First-principles data

Formula  Symmetry  Functional  DMC correction to the cohesive energy [eV/atom]
BeSiAsP  Cc  diffusion Monte Carlo on cohesion (with LDA's fixed nodes, against r2SCAN)  -0.11
rhombohedral Ba₃(BO₃)₂  R-3c  diffusion Monte Carlo on cohesion (with LDA's fixed nodes, against r2SCAN)  -0.11
monoclinic Si₂B₁₁P  Cm  diffusion Monte Carlo on cohesion (with LDA's fixed nodes, against r2SCAN)  -0.13
orthorhombic ClO₂F  P2₁2₁2₁  diffusion Monte Carlo on cohesion (with LDA's fixed nodes, against r2SCAN)  -0.28
rhombohedral ScBe₄C₂N  R3m  diffusion Monte Carlo on cohesion (with LDA's fixed nodes, against r2SCAN)  -0.26
rhombohedral SrSb₂B₂O₇  R32  diffusion Monte Carlo on cohesion (with LDA's fixed nodes, against r2SCAN)  -0.06
rhombohedral Li₃C₂I  R3m  diffusion Monte Carlo on cohesion (with LDA's fixed nodes, against r2SCAN)  0.07
orthorhombic Ba(BF₄)₂  Fddd  diffusion Monte Carlo on cohesion (with LDA's fixed nodes, against r2SCAN)  -0.02
anti-Ruddlesden-Popper Ca₄Sb₂O  -  diffusion Monte Carlo on cohesion (with LDA's fixed nodes, against r2SCAN+rVV10)  -0.34
orthorhombic MgB₂C₂  Pnnm  diffusion Monte Carlo on cohesion (with LDA's fixed nodes, against r2SCAN)  -0.14
hexagonal SrAl₂O₄  P6₃  diffusion Monte Carlo on cohesion (with LDA's fixed nodes, against r2SCAN)  -0.03
rhombohedral SiB₂CS₂  R3m  diffusion Monte Carlo on cohesion (with LDA's fixed nodes, against r2SCAN+rVV10)  -0.14